## 3C-silicon carbide (F4̄3m), complex formed by C on the Si site and a Si vacancy (C_Si–V_Si), 3C polytype, charge -1, spin 3/2, about Cs symmetry, nucleus: Si with 4 C at 1.87 to 1.91 Å, 1.89 Å from the atom with the most spin, mean of 2 alike
hybrid DFT (HSE06) results
remark: the isotropic part lacks core polarization
Si-29 contact hyperfine constant: 11.4 MHz
silicon-29 dipolar hyperfine coupling constant (A∥ − A_iso)/2: 0.28 MHz

## Si₀.₅Ge₀.₅(100)-(2×1) with the dangling bond of every dimer atom saturated by one Cl, C atom (in C4H10Ga; bonded to 2 H, C and Ga; one of 2 alike) of reacted GaEt3 (split into C4H10ClGa (with Cl from the slab, on Cl) and C2H5 (on Ge)), at a coverage of 0.82/nm²
r2SCAN on r2SCAN+rVV10 geometries results
remark: one random arrangement of the alloy; other products may be lower
net Bader charge of the carbon atom in the ground state: -0.33 e
Bader charge on core-ionised C, counting the hole's positive charge: -1.20 e
number of electrons gained by the adsorbate on core-hole formation from Bader analysis, which overestimates the charge transfer: 0.17

## Mg3CdTe4 (P-43m), P on Te's site, an ordered alloy
DD-RSH-CAM results
remark: this method missed its lab check
lowest stable charge state: -1 e

## α-cristobalite SiO2(101) with 4.9 single silanols per nm², reaction O-Ta(NMe2)4* + NH3 → O-Ta(NH2)(NMe2)3* + HNMe2 (co-reactant's ligand exchange; following O-H* + Ta(NMe2)5 → O-Ta(NMe2)4* + HNMe2; the grafted Ta is bonded to one O of the surface), 1.63 nm² cell
r2SCAN+rVV10 results
remark: this method missed its lab check on barriers; a barrierless path may exist; a lower path may exist; the saddle may be that of another motion
activation energy from the adsorbed state: 0.50 eV
ETS relative to separated reactants: -0.11 eV
reverse barrier from an intermediate: 0.82 eV
overall energy barrier including desorption (largest rise from any state to a later one): 1.15 eV

## fluorine-terminated m-ZrO₂(1̄11) with a F surface density of 18.0 nm⁻², ligand transfer F* + SiCl4 → Cl* + SiFCl3, which hands Cl to a top Zr atom (originally bonded to 5 F and 3 O; already with 1 Cl in place of as many F), in-plane supercell area: 1.33 nm2
r2SCAN+rVV10 results
remark: not checked against measurements; the product has a lower form; the starting surface has a lower form; the surface is metastable, as it has a lower form
ΔEr from isolated reactants to desorbed products: 1.16 eV
energy of the desorbed gaseous product relative to its adsorbed state: 0.97 eV

## O_i in a-InGaZnO₄ (quench rate 270 K/ps), site hosting a peroxide (O–O) dimer at q = 0, O neighbours In at 2.15, 2.21 Å and Zn at 2.36 Å, partner O neighbours Zn at 1.99, 2.12 Å
DFT (r2SCAN) results
remark: a learned potential made the glass; not checked against measurements, and a related check on crystals missed; one site in one model
E(0/2-) - E_VBM: 0.67 eV

## diamond cubic Si (Fd-3m), Au on Si's site next to interstitial H, in its lowest form at each charge
DD-r2SCAN results
remark: the spin is unsure
relaxation volume ΔV_rel of the 0 charge state: 6.3 Å³
minimum dE_f/dε over defect orientations for biaxial tensile strain in the (001) plane, charge state 0: -106 meV/%
(dE_f/dε_∥)_max over orientations, (001) biaxial strain, tension positive, q = 0: -21 meV/%
rate of change of the formation energy with uniaxial-stress tensile strain along [110], q = 0, lowest value over orientations: -90 meV/%
rate of change of the formation energy with uniaxial-stress tensile strain along [110], q = 0, highest value over orientations: -3 meV/%

## fluorinated wurtzite ZnO(0001), with 5.6 bridging F per nm², recoil ejection of O from the surface, O recoil perpendicular to and away from the surface, site 1.69 Å below the outermost atom, 4 O–Zn surface bonds, cell area 1.08 nm², 0 K
HSE06 on r2SCAN geometries results
remark: not checked against measurements
frozen-geometry removal energy E_rem of neutral O: 6.67 eV

## gas-phase ligand exchange between WBr₅ and SiH₂I₂ to form WBr₄I and SiH₂BrI
transition-state theory with Eckart tunneling on r2SCAN-D4//ωB97X-D3(BJ) results
remark: not checked against measurements; strong spin-orbit coupling is left out
log₁₀[k∞(100 °C)/(cm³ molec⁻¹ s⁻¹)]: -24.9
log₁₀[k∞(200 °C)/(cm³ molec⁻¹ s⁻¹)]: -23.1
log₁₀[k∞(300 °C)/(cm³ molec⁻¹ s⁻¹)]: -21.9
log₁₀[k∞(400 °C)/(cm³ molec⁻¹ s⁻¹)]: -21.0

## orthorhombic (Pca2_1) HfO₂(001) ferroelectric capacitor with Ta-terminated TaN(111) electrodes at zero bias, NaCl-type TaN strained onto a film of 8 cation planes, sharp-interface monodomain model, polarization relative to the cubic CaF₂-type structure
TASK on r2SCAN+rVV10 geometries results
remark: not checked against measurements; an electrode reconstructed
Ez in the film (+z along the out-of-plane polarization): 5.2 MV/cm

## thermal ALD of ruthenium on the (101̄5) surface of Ru from (η6-ethylbenzene)(η4-1,3-cyclohexadiene)ruthenium(0), then O₂, then H₂, doses: 10 Pa for 2 s then 100 Pa for 10 s then 100 Pa for 10 s, with 5 s purges, PhEt: ethylbenzene, chd: 1,3-cyclohexadiene
a mean-field microkinetic model on RPBE//rev-vdW-DF2 (worse than guessing on published processes) results
remark: this model missed its lab check; every site acts as a step edge in the model; the precursor already loosens a ligand as it lands; the model has no sink for the precursor's carbon, so any that stays limits growth; the window has gaps
lower limit of the ALD temperature window (scanned from 50 to 400 °C): 75 °C

## transfer of the cyclic ligand from Ni(cyclo[CCHCHCHCH])* to the Al-terminated NiAl(100) surface, leaving a bare Ni adatom
rev-vdW-DF2 results
remark: this method puts whole depositions too far uphill
ΔE of reaction with adsorbates at infinite separation: 0.12 eV

## aqueous cleavage of the Zn-O bond of Zn(OH)(H2O)2-OZn(OH)(H2O)2 (a cluster model of an oxide of In, Ga, Zn or Sn, such as IGZO or ITO) by acetic acid, alternative path (not the lowest found) with the incoming ligand adding to the metal first, 3 extra explicit waters, 1 M etchant
r2SCAN-D4/SMD//B3LYP-D4 results
remark: this method missed its lab check; the metal has fewer neighbors than in many solids, so may react far more easily than its film; the metal may hold too few waters; ωB97M-V's barriers on metals are below measured ones; forms with a further bridge, which can be much lower, were left out
free energy of activation ΔG_act (25 °C, max. rise from reactants or any prior minimum): 34.3 kJ/mol

## gaseous HCl, name: hydrogen chloride
binary-encounter-Bethe (BEB) theory on G0W0 levels//ωB97X-D3(BJ) results
remark: not checked against measurements
peak position of the electron-impact ionization cross section: 70 eV

## carbon (Fd3̄m), complex formed by a substitutional S dopant and a substitutional S dopant (S_C–S_C), lowest-energy configuration for each charge state
DFT (r2SCAN) results
relaxation volume ΔV_rel of the 0 charge state: 16.0 Å³
formation energy sensitivity to equibiaxial tensile strain in the (001) plane for the defect with charge 0, ∂E_form/∂ε: -803 meV/%
rate of change of the formation energy with uniaxial-stress tensile strain along [110], q = 0, lowest value over orientations: -539 meV/%
rate of change of the formation energy with uniaxial-stress tensile strain along [110], q = 0, highest value over orientations: -254 meV/%

## GaSe-supported SnSSe layer (Se-Sn-S bottom to top) in AbbA BaC registry, site order bottom to top, uppercase = anion, coherently strained layers
rev-vdW-DF2 with spin-orbit coupling results
remark: not checked against measurements
E_VBM relative to the top-surface vacuum level, at k = Γ + 0.21(K − Γ): -6.281 eV
layer-resolved VBM weight (layer 1, numbered bottom to top): 82 %
layer-resolved VBM weight (layer 2, numbered bottom to top): 18 %
conduction band minimum at M relative to the top vacuum level: -5.703 eV
contribution of layer 1 from the bottom to the conduction band minimum: 4 %
contribution of layer 2 from the bottom to the conduction band minimum: 96 %